DFT results

Crystal  Space group  Case  Theory  Result
La$_3$CoGa$_3$Ge$_2$  No. 189  -  DFT-PBEsol  formation energy -0.67 eV/atom
MnPdCu$_4$  No. 216  Mg-on-Mn substitution, 1 out of 4  PBEsol+DMFT  largest lasting moment of a d shell in the paramagnet 3.836 μB; largest instantaneous moment of a d shell 3.921 μB
Ba$_5$P$_4$(001) surface  No. 64  16.7 Å thick film  DFT-HSE06  calculated smallest direct gap 1.297 eV
Y2Ge3N4O3  -  (100) film, about 8 Å thick (on the ordered crystal's own axes), with P for the outermost N  DFT-PBEsol  mean distance to the nearest neighbour 1.928 Å; height between the outermost atoms 7.971 Å; distance from a replaced site to the nearest atom of the rest of the film 2.335 Å